First-principles data

- a shorted capacitor of polar (Pca21) Hf0.5Zr0.5O2 (001) between RuAl(110) electrodes, 4 cation planes thick, ordered alloy, CsCl-type RuAl strained to fit the film, abrupt single-domain model, polarization counted from cubic fluorite, at the interface that the polarization points toward: r²SCAN+rVV10 (remark: not checked against measurements; the film reconstructed here) areal density of contacts from the film's Zr to the electrode's Ru 7.6 per nm², shortest length of contacts from the film's Zr to the electrode's Ru 2.49 Å, mean length of contacts from the film's Zr to the electrode's Ru 3.02 Å, areal density of contacts from the film's Hf to the electrode's Ru 7.6 per nm², shortest length of contacts from the film's Hf to the electrode's Ru 2.59 Å, mean length of contacts from the film's Hf to the electrode's Ru 3.11 Å
- shorted FeCAP made of (111)-oriented Pca21 Hf₀.₅Zr₀.₅O₂ and Ru(0001) electrodes, 6 cation planes thick, ordered alloy, hcp Ru strained to fit the film, abrupt single-domain model, polarization counted from cubic fluorite, with 1/2 O added for each outermost cation at its top interface, polarized away from the top interface, at the interface that the polarization points away from: r²SCAN+rVV10 (remark: not checked against measurements) areal density of contacts from the film's Zr to the electrode's Ru 13.3 per nm², shortest length of contacts from the film's Zr to the electrode's Ru 3.42 Å, mean length of contacts from the film's Zr to the electrode's Ru 3.65 Å